formula	space group	system	method	remark	result
K2Ca2BiAs	P4mm	-	rMS-RPBEl	-	cell volume per atom 40 Å³ per atom
Ga1 I4 Li3	No. 139	-	PET-OMat-S (machine-learned potential)	-	highest zone-center phonon frequency of the computed cell 247.2 cm-1
C2 Si1 Ti2 W1	No. 186	-	N12	-	density of states N(E) averaged over approximately E_F ± 0.4 eV 0.369 states/eV per atom
Co4 Cu1 Lu5	No. 123	-	PET-OMat-S (machine-learned potential)	-	stiffness matrix element C44 44.90 GPa; ν_H 0.284; polycrystalline P-wave velocity 3.739 km s⁻¹; isotropic aggregate V_S 2.053 km s⁻¹; Debye temperature derived from elastic moduli 261.5 K
Br1 Cl1 Sr1	No. 129	-	PBEsol	without LO-TO splitting	top zone-centre optical mode 174 cm-1
NaTaN2	R-3m	-	SevenNet-0 (machine-learned potential)	-	cell volume per atom 12 Å³ per atom
Ge1 Ni2 Pd1 Pt1 Si1	No. 99	-	rVV10	-	E_f -0.5 eV atom⁻¹
Ca2 Mn1 O6 Te1	No. 225	-	HSE06	not the ground state	E_f -2.0 eV atom⁻¹
Ga2 N1 P1	No. 123	-	r2SCAN+SOC	-	cell volume per atom 13 Å³ per atom
MgCd7SSe7	P3m1	-0.5% biaxial strain in the (0001) plane	r²SCAN	-	cell volume per atom 28 Å³ per atom
SrCaNBr	P2/m	-	PBEsol	-	E_f -1.5 eV atom⁻¹
WGeSi	Fdd2	-	PBEsol	-	density of states N(E) averaged over approximately E_F ± 0.2 eV 0.403 states/eV per atom; Hill-averaged shear modulus G_H 101.3 GPa; Hill-averaged Young's modulus 261.7 GPa; direction-averaged Drude plasma frequency 3.468 eV; ⟨ρλ⟩ (orientational average) 18.52 10⁻¹⁶ Ω m²; ν_H 0.291